First-principles data

PBEsol gives the Sb_Si substitutional defect at the (111) twin boundary in MnP-type NiSi (1 solute atom per 1.14 nm²) (remark: not checked against measurements; the cut leaves faces that lie above the crystal's plain ones) an effect of solute on work of separation, per solute atom, Rice-Wang (positive = cohesion-enhancing, negative = embrittling), ground-state solute site on either fracture surface of -1.77 eV. r2SCAN gives Cl at the [001] Σ13 (320) symmetric tilt grain boundary in fcc Cu (1 solute atom per 0.69 nm²) (remark: only its sign was checked against measurements) a free-surface minus interface segregation energy per solute atom (Rice-Wang, negative = embrittling), with the solute at its as-cleaved surface site of -2.64 eV and a solute-induced change in work of separation, without solute migration to a more stable surface site of -0.61 J m⁻². RPBE gives Cl substituting for Ir at the coincidence interface of IrAl(110) with Ta-terminated WC-type TaN(0001) (A = 1.14 nm² per solute, coincidence lattice of 9:16 surface meshes, azimuthal rotation 5.9°, TaN strained by -0.4% and -4.2%) (remark: the same calculation in r2SCAN missed its lab check; an idealized interface, with no sites tried inside the TaN; the conductor would break within itself first) a Rice-Wang change in cleavage work per impurity atom (negative when embrittling), impurity left on the TaN side of the cleaved interface of -4.11 eV. PBEsol predicts that P-for-Si substitution at the (011) twin interface in TiSi2 with the C54 structure (one impurity atom per 1.13 nm², a being the shortest cell edge and c the longest) (remark: not checked against measurements; the fracture surfaces are metastable) has an effect of solute on work of separation, per solute atom, Rice-Wang (positive = cohesion-enhancing, negative = embrittling), ground-state solute site on either fracture surface of -0.43 eV.